We ran r²SCAN on a C-on-N substitution (site 1 of 4) in GaAl2N2P in No. 156 (6.25% C doping) and found that its density of states within about 0.4 eV of the Fermi level is 0.051 states/eV per atom.
When YPt6B2 in No. 191 is calculated with HSE12s, the density of states within about 0.4 eV of the Fermi level is 0.247 states/eV per atom.
We ran HSE on Ti substituting for Hf (4-fold site) in Hf3NbCN2 in I4mm (1 in 15) and found that its density of states within about 0.4 eV of the Fermi level is 0.337 states/eV per atom.
When Mn substituting for Co in La5Co2Sn in Fmmm (1 in 8) is calculated with HSE12s, the density of states within about 0.4 eV of the Fermi level is 0.812 states/eV per atom, the spin polarisation near the Fermi level is -9.39 %, the net spin moment of the cell is 8.116 μB and the largest spin moment on one atom is 4.088 μB.
We ran HSE on a Ta-on-Nb substitution in NbPt6In in No. 123 (1 out of 4) and found that its density of states within about 0.4 eV of the Fermi level is 0.187 states/eV per atom.
We ran r²SCAN on a neutral Si vacancy (site 1 of 2) in WTi2Si2C5 in No. 160 (supercell of 40 atoms) (remark: doubtful: the average over energy may be far from the value at the Fermi level itself, and can even change the other way) and found that its density of states within about 0.4 eV of the Fermi level is 0.230 states/eV per atom.
We ran vdW-DF3-opt2 on Pt5Cu6Zn in Immm and found that its density of states within about 0.4 eV of the Fermi level is 0.630 states/eV per atom.
When neutral Sc on the Rh site in ScRhCu4 in No. 216 (supercell of 24 atoms) is calculated with rev-vdW-DF2, the density of states within about 0.4 eV of the Fermi level is 0.626 states/eV per atom.
We ran HSE on a C-on-N substitution in La6In2N in No. 225 (1 out of 4) and found that its density of states within about 0.4 eV of the Fermi level is 0.723 states/eV per atom.
We ran GAM on a neutral Sc vacancy in Sc3SiC in No. 221 (supercell of 40 atoms) and found that its density of states within about 0.4 eV of the Fermi level is 0.351 states/eV per atom.
When a Fe-on-Co substitution (next to 8 Co, 2 Mo and 2 Ti) in TiMoCo6 in No. 123 (1 out of 24) is calculated with GGA-PBEsol, the density of states within about 0.4 eV of the Fermi level is 1.067 states/eV per atom, the spin polarisation near the Fermi level is -3.08 %, the net spin moment of the cell is 1.153 μB and the largest spin moment on one atom is 0.876 μB.
When a Ta-on-Sc substitution (next to 8 Ag) in Sc5RhAg4 in No. 123 (1 out of 20) is calculated with r²SCAN, the density of states within about 0.4 eV of the Fermi level is 0.792 states/eV per atom.